interstitial O in amorphous Ga-Zn oxide (Ga:Zn = 5:1), at a site where it rests at charge 0 as a peroxide ion, with O bonded to Ga at 1.98 Å, Zn at 2.02 Å, and O bonded to Ga at 1.89 Å, Zn at 2.06 Å
functional: HSE06 (relaxed in HSE06)
remark: a learned potential made the glass; not checked against measurements, and a related check on crystals missed; one site in one model; includes a lasting rearrangement of the glass
(-1/0) thermodynamic transition level below the conduction band edge: 1.17 eV
(-2/0) thermodynamic transition level above the valence band edge: 1.82 eV
(-1/0) thermodynamic transition level above the valence band edge: 2.24 eV

O interstitial in an amorphous In-Ga mixed oxide (In:Ga = 1:1 by moles of metal), at a site where it rests at charge 0 as a peroxide ion, with O bonded to Ga at 2.00 Å, In at 2.16 Å, and O bonded to In at 2.22 Å, In at 2.34 Å, In at 2.53 Å
functional: HSE06 (relaxed in HSE06)
remark: a learned potential made the glass; not checked against measurements, and a related check on crystals missed; one site in one model; includes a lasting rearrangement of the glass
(-1/0) thermodynamic transition level below the conduction band edge: 0.66 eV
(-2/-1) thermodynamic transition level below the conduction band edge: 1.82 eV
(-2/0) thermodynamic transition level above the valence band edge: 1.59 eV
(-2/-1) thermodynamic transition level above the valence band edge: 1.01 eV

molybdenite (MoS2) (P63/mmc), N interstitial (N_i)
functional: HSE06
remark: a lower state may be missing; this method missed its lab check
(-1/0) thermodynamic transition level below the conduction band edge: 0.67 eV

O-site F dopant in a-InGaZnO4 (270 K/ps quench), at an O site originally bonded to Ga at 1.88 Å, In at 2.18 Å, Ga at 2.22 Å, In at 2.30 Å
functional: HISS
remark: a learned potential made the glass; not checked against measurements; one site in one model; may include the glass's own relaxation; includes a lasting rearrangement of the glass
(-1/+1) thermodynamic transition level below the conduction band edge: 0.38 eV

ferroelectric NbLiO3, substitutional Y impurity at the Li site (YLi)
functional: HSE06
remark: the host's gap is unsure
(+1/+2) thermodynamic transition level below the conduction band edge: 0.59 eV